DFT results

1. low-density non-crystalline InGaZnO4 (mass density 4.75 g/cm³), O atom (bonded to 2 In and 1 Ga; 2.97 Å from the defect) at an O vacancy holding one H (charge +1; as H on metal; the missing O was bonded to 2 In and 1 Ga; nearest metals Ga at 1.9 Å, In at 2.1 Å, In at 2.5 Å, Ga at 3.3 Å and In at 3.7 Å): LAK on r2SCAN geometries (remark: such values missed their lab check; a learned potential made the glass) quadrupole coupling C_Q of ¹⁷O 4.34 MHz